Calculated properties

reaction Ru(C2H5)Cp(CO)2* → Ru(cyclo[CCHCHCHCH])(C2H5)(CO)2* + H* on Ru(0001) | optB88-vdW//rev-vdW-DF2 (remark: the same calculation in rev-vdW-DF2 missed its lab check) | activation barrier from the adsorbed reactant: 0.30 eV | energy of the transition state relative to the gas-phase reactant: -2.34 eV
elementary step CH3C(O)2CC(C)O* + * → CH3C(O)O* + CC(C)O* on Mo(110) | rev-vdW-DF2 (remark: this method missed its lab check) | activation barrier from the adsorbed reactant: 0.61 eV
the reaction CHCHCHC* → CHCHCC* + H* on Si-terminated CoSi2(111) | RPBE//rev-vdW-DF2 | activation barrier from the adsorbed reactant: 1.57 eV
reaction Ir(EtCp)(cod)* → Ir(EtCp)* + cod* on Ir(111) precovered with 5.0 O per nm², 1.61 nm² cell, cod: 1,5-cyclooctadiene | RPBE//rev-vdW-DF2 (remark: the barrier may be too high, as the path starts above the reactants' lowest state; DFT didn't follow the whole path) | activation barrier from the adsorbed reactant: 2.61 eV
CH3NH2 dissociation into CH3 and NH2 on the Ni-terminated (100) surface of δ-Ni2Si (lattice axes b < a < c) | rev-vdW-DF2 (remark: this method missed its lab check) | activation barrier from the adsorbed reactant: 1.88 eV | energy of the transition state relative to the gas-phase reactant: 0.45 eV
splitting of chemisorbed CH2CCH2 into adsorbed CH2CCH and a hydrogen adatom on Al-terminated RuAl(100) | optB88-vdW//rev-vdW-DF2 (remark: the same calculation in rev-vdW-DF2 missed its lab check) | activation barrier from the adsorbed reactant: 1.30 eV | energy of the transition state relative to the gas-phase reactant: -0.52 eV
SiI2CH3* dissociation to CH3* + SiI2* on Si-terminated TiSi2 (C54) (111) | rev-vdW-DF2 (remark: this method missed its lab check) | activation barrier from the adsorbed reactant: 0.98 eV
elementary step HCN* → CH* + N* over Mo/N-terminated β-Mo2N(001) | RPBE//rev-vdW-DF2 | activation barrier from the adsorbed reactant: 1.53 eV | energy of the transition state relative to the gas-phase reactant: 0.02 eV
ring-opening step cyclo[CH(O)CHCHCHCH]* -> CHCHCHCHCHO* on the Cu(111) surface | RPBE//rev-vdW-DF2 | activation barrier from the adsorbed reactant: 0.76 eV
the reaction AlH2(CH3CH(CH3)O)* → AlH2* + CH3CH(CH3)O* on Al-terminated Al3Ti(110) | r2SCAN+rVV10//rev-vdW-DF2 (remark: the same calculation in rev-vdW-DF2 missed its lab check) | activation barrier from the adsorbed reactant: 0.52 eV | energy of the transition state relative to the gas-phase reactant: -2.14 eV
AlH(N(CH3)3)* → AlH* + N(CH3)3* on the W(110) surface | RPBE//rev-vdW-DF2 | activation barrier from the adsorbed reactant: 1.29 eV
surface dissociation step AlH2F* + * → AlHF* + H* on Al/Ni-terminated NiAl(110) | optB88-vdW//rev-vdW-DF2 (remark: the same calculation in rev-vdW-DF2 missed its lab check) | activation barrier from the adsorbed reactant: 0.11 eV | energy of the transition state relative to the gas-phase reactant: -1.82 eV
on Rh(211), the step SiHOC(CH3)(CHC(CH3)(O))(a) → acac(a) + SiH(a), acac: acetylacetonate | r2SCAN+rVV10//rev-vdW-DF2 (remark: the same calculation in rev-vdW-DF2 missed its lab check; a bond is so stretched that an adsorbate may be little more than its pieces; the slab's lower magnetic state isn't used) | activation barrier from the adsorbed reactant: 0.49 eV
the reaction CCN* → CN* + C* on Si-terminated NbSi2(10-12) | optB88-vdW//rev-vdW-DF2 (remark: the same calculation in rev-vdW-DF2 missed its lab check; the surface itself rearranges) | activation barrier from the adsorbed reactant: 1.47 eV
dissociation of adsorbed Al(CH3)2ClI into Al(CH3)2I* and Cl* on Al-terminated θ-CuAl2(001) | r2SCAN+rVV10//rev-vdW-DF2 (remark: the same calculation in rev-vdW-DF2 missed its lab check; a lower path, on which other bonds change too, may exist) | activation barrier from the adsorbed reactant: 0.67 eV
splitting of chemisorbed AlH2I into adsorbed AlHI and a hydrogen adatom on Al-terminated Al3Ta(110) | RPBE//rev-vdW-DF2 (remark: the top lies below the separated reactants or products) | activation barrier from the adsorbed reactant: 0.57 eV | energy of the transition state relative to the gas-phase reactant: -1.15 eV